First-principles data

## Ti3Pt3GeSi2 (Imm2)
DFT (r2SCAN) results
calculated E_g^dir: 1.248 eV

## AuGaS2 (R-3m), on the lattice of AuAlS2
mBJ results
calculated E_g^dir: 2.130 eV

## Cs4Au2SbP (Amm2)
hybrid DFT (HSE06) results
calculated E_g^dir: 1.667 eV

## PbN3Cl (P21/m), +2.4% uniaxial strain along [001], other dimensions held
DFT (LDA) results
calculated E_g^dir: 2.793 eV